According to HSEsol, Ti<sub>5</sub>C<sub>4</sub>O (Immm) has a computed band gap of 0.00 eV.
According to HSE12s, NaRhS<sub>2</sub> (P-3m1) has a Hill-averaged shear modulus G<sub>H</sub> of 42.52 GPa, an aggregate Young's modulus Y (VRH) of 107.9 GPa, a C<sub>11</sub> of 171.2 GPa, a C<sub>12</sub> of 57.32 GPa, a C<sub>13</sub> of 39.65 GPa and a C<sub>33</sub> of 106.9 GPa.
At the r2SCAN+SOC level, a BaIn<sub>3</sub>Bi<sub>2</sub>(110) slab (C2/m) (film thickness 10.6 Å) shows a workfunction of 3.50 eV.
At the DFT-r2SCAN level, a Ca-on-Ba substitution (9-fold site) in Ba<sub>3</sub>Hf<sub>2</sub>O<sub>7</sub> (I4/mmm) (1-in-6 replacement) (remark: doubtful: the result may have an error that comes from the set-up or the analysis) shows an avg. dopant–NN distance (9 neighbors) of 2.765 Å.
According to PET-MAD-S 1.6+D3(BJ) (machine-learned potential), a neutral P monovacancy (site 2 of 2) in Ga<sub>6</sub>P<sub>2</sub>AsSb<sub>3</sub> (P1) (24-atom host supercell, chemical potentials taken from the elemental phases) has a formation energy E<sub>f</sub> of 3.25 eV.
According to r2SCAN+SOC, BaPt<sub>2</sub>Al<sub>2</sub> (P4/nmm) has a formation energy of -0.94 eV per atom.
At the DFT-HSE06 level, Al substituting for Ga (site 1 of 3) in InGa3As4 (Pm) (1 in 12) shows a ΔE<sub>sub</sub> of -0.34 eV.
According to DFT-r2SCAN, Sn substituting for Ga in Sc4RuCu2Ga (R-3m) (1 in 4) has a ΔE<sub>sub</sub> of 0.10 eV.
At the DFT-PBEsol level, PuP (Fm-3m) shows a computed band gap of 0.00 eV. Experimentally, it has a band gap of 0 eV (a metal, no gap).
According to DFT (LDA), a neutral P monovacancy in hexagonal Na<sub>3</sub>P (supercell size: 24 atoms, chemical potential limit: P-rich) (remark: doubtful: it includes the strain energy of another functional's geometry) has a formation energy E<sub>f</sub> of 2.52 eV.
According to BEEF-vdW, CaRh<sub>2</sub>Al<sub>2</sub> (P4/mbm) has an average DOS within approximately ±0.2 eV of the Fermi level of 0.323 states/eV per atom.
At the DFT-HSE06 level, neutral antisite Co on the Sc sublattice in ScCoBN (P4/nmm) (32-atom supercell) shows an average DOS within approximately ±0.4 eV of the Fermi level of 0.173 states/eV per atom, a degree of spin polarisation around E<sub>F</sub> of 23.39 % and a maximum local spin moment of 2.179 Bohr magnetons.
At the DFT-r2SCAN level, an AgCuAl(010) slab (P2<sub>1</sub>/m) (film thickness 6.6 Å) (remark: doubtful) shows a workfunction of 4.57 eV.
At the DFT-PBEsol level, a D019 Fe<sub>3</sub>Ga(10-10) slab (P6<sub>3</sub>/mmc) (film thickness 8.8 Å) shows a workfunction of 4.76 eV.
According to DFT-PBEsol, Ag<sub>2</sub>BiO<sub>3</sub> (Pc) has an average distance from Ag to its 2 nearest neighbors of 2.149 Å.
At the DFT-r2SCAN level, a Sr<sub>2</sub>InAs<sub>2</sub>(100) slab (Cmc2<sub>1</sub>) (film thickness 4.3 Å) shows an average DOS within approximately ±0.2 eV of the Fermi level of 0.923 states/eV per atom.
At the r2SCAN+SOC level, the (0001) surface of MoIr3 (P63/mmc) (8.7 Å film) shows an average DOS within approximately ±0.2 eV of the Fermi level of 0.709 states/eV per atom.
At the DFT-r2SCAN level, a neutral In vacancy (site 6 of 6) in In6P3As2Sb (P1) (36-atom cell) shows a computed E<sub>LUMO</sub> − E<sub>HOMO</sub> of 0.000 eV.
At the r2SCAN+SOC level, a BaMgAgGe<sub>2</sub>(100) slab (I-4m2) (film thickness 9.0 Å) (remark: doubtful: it includes the strain energy of another functional's geometry) shows a γ<sub>surf</sub> of 0.91 J/m².
At the r2SCAN+rVV10 level, a neutral F interstitial in NbMoSeTe3 (P3m1) (24-atom cell, from the pure elements) shows a formation energy E<sub>f</sub> of -2.49 eV.
According to DFT-PBEsol, WCo4Al (P-3m1) (remark: without LO-TO splitting) has an ω<sub>max</sub>(Γ) of 426 cm-1.
At the DFT-r2SCAN level, the (10-10) surface of TiNb2C (P63/mmc) (5.3 Å film) shows a mean nearest-neighbour (NN) spacing of 2.244 Å, a film thickness measured between the outermost atomic centers of 5.490 Å and a smallest interatomic separation of 2.127 Å.
At the DFT-r2SCAN level, AuInSn (C2/m) shows an elastic-constant Debye temperature T<sub>D</sub> of 127.7 K.
At the DFT-r2SCAN level, AgBO<sub>2</sub> (C2/m) shows a unit cell dimension a of 10.09 Å, a b-axis lattice constant of 4.033 Å and a c of 5.127 Å.